Crystal  System  Functional  Remark  Onset energy of the oxygen K-edge NEXAFS spectrum at the 0.25 Mb level [eV]  Normalized first moment of the O K-edge XAS spectrum over 528–548 eV [eV]  1st peak energy in O K-XANES (of 4 peaks) [eV]  Absorption peak position E_peak at the O K edge (peak 2 of 4) [eV]  O K-edge absorption peak energy (3rd of 4 peaks) [eV]  O K-edge XAS peak position (4th of 4 peaks) [eV]
reduced-density amorphous InGaZnO4 (ρ = 5.53 g cm⁻³)  O atom (neighbours In at 2.01 Å (which has 5 O), In at 2.08 Å (5 O), In at 2.59 Å (6 O)), no defects, quench #4, broadening = 1 eV, energy calibrated to expt. ZnO peak  r2SCAN with half a core hole  such values missed their lab check; a learned potential made the glass  530.35  538.15  532.3  535.7  539.0  545.4